{"formula": "YHf2N3", "sg": "#164", "xc": "r2SCAN, Reuss's bound at 300 K", "r2SCAN-calculated K_Reuss at 300 K [GPa]": 231.7}
{"formula": "monoclinic Sr2ScSbO6", "xc": "r2SCAN, Reuss's bound at 300 K", "r2SCAN-calculated K_Reuss at 300 K [GPa]": 151.9}
{"formula": "Sr4PtO6", "sg": "R-3c", "xc": "r2SCAN, Reuss's bound at 300 K", "r2SCAN-calculated K_Reuss at 300 K [GPa]": 98.8}
{"formula": "Sr5La5CuNi4O20", "sg": "#1", "xc": "r2SCAN, Reuss's bound at 300 K", "r2SCAN-calculated K_Reuss at 300 K [GPa]": 141.5}
{"formula": "Sr2Hf7O16", "sg": "#148", "xc": "r2SCAN, Reuss's bound at 300 K", "r2SCAN-calculated K_Reuss at 300 K [GPa]": 190.8}
{"formula": "ZrPtSi", "sg": "#62", "xc": "r2SCAN, Reuss's bound at 300 K", "r2SCAN-calculated K_Reuss at 300 K [GPa]": 188.8}
{"formula": "MgZr2O5", "sg": "#63", "xc": "r2SCAN, Reuss's bound at 300 K", "r2SCAN-calculated K_Reuss at 300 K [GPa]": 148.1}
{"formula": "MgTi4N5", "sg": "#87", "xc": "r2SCAN, Reuss's bound at 300 K", "r2SCAN-calculated K_Reuss at 300 K [GPa]": 258.7}
{"formula": "Ta4Mo3Rh", "sg": "#47", "xc": "r2SCAN, Reuss's bound at 300 K", "r2SCAN-calculated K_Reuss at 300 K [GPa]": 239.5}
{"formula": "Ti5NbO12", "sg": "#12", "xc": "r2SCAN, Reuss's bound at 300 K", "r2SCAN-calculated K_Reuss at 300 K [GPa]": 213.8}
{"formula": "ScV6Ge6", "sg": "#191", "xc": "r2SCAN, Reuss's bound at 300 K", "r2SCAN-calculated K_Reuss at 300 K [GPa]": 145.8}
{"formula": "SbSiTe3", "sg": "#148", "xc": "r2SCAN+rVV10, Reuss's bound at 300 K", "r2SCAN-calculated K_Reuss at 300 K [GPa]": 19.6}